First-principles data

* Ba1 Li2 Mn1 O8 V2 in P3̄, neutral interstitial Li (Liᵢ), 42-atom cell: HSE06 largest displacement of a host atom 0.301 Å
* La2 Rh1 Sn4(110) slab in Amm2, 6.5 Å film: r2SCAN VBM depth below vacuum 3.77 eV
* MgGeO₃ ilmenite, Ru substitutional on Ge (Ru_Ge), 1 in 8: LDA (remark: doubtful: it includes the strain energy of another functional's geometry) substitutional energy 3.38 eV
* Be2 P4 Si1 Sn1(100) slab in I4̄, 7.8 Å film: r2SCAN electron work function 5.06 eV
* Pt1 Si1, (100)-oriented slab, about 8 Å thick: r2SCAN DOS within ~0.2 eV of EF 0.329 states/eV per atom
* Pt1 V1 Zr2 in P4/mmm, neutral vacant vanadium site (Va_V), 32-atom cell: PBEsol DOS within ~0.4 eV of EF 1.031 states/eV per atom, electron spin polarization in an energy window around EF -2.80 %, net magnetic moment of the simulation cell (spin only) 0.375 μ_B, max. atomic spin moment ms 0.972 μ_B
* Ir3Co4Pt in P4mm: HSE06 magnetic moment 1.53 Bohr magnetons per atom
* Ga1 Pd5 Y1 in P4/mmm, Cd substitutional on Ga (Cd_Ga), 1 in 4: r2SCAN unit cell dimension a 4.111 Å, c 7.116 Å, average of the 8 shortest interatomic distances from the doping site 2.636 Å, relative change in volume per atom 1.999 %
* S2 Sb6 Te7 in C2/m: HSE06 E_f -0.12 eV/atom
* Rh3 Ti5 in Im3̄m, Co substitutional on Rh (Co_Rh), 1 in 12: PBEsol substitutional energy 0.99 eV
* Cd1 Hg2 S3(010) slab in Cc, 12.4 Å film: PBEsol+D3(BJ) calculated band gap 0.69 eV
* Pd9 Te1 Y2 in P4/mmm, Fe substitutional on Pd (Fe_Pd) (site 2 of 4), 1 in 36: r2SCAN unit cell dimension a 4.071 Å, c 12.31 Å, average of the 12 shortest interatomic distances from the doping site 2.880 Å, relative change in volume per atom 0.068 %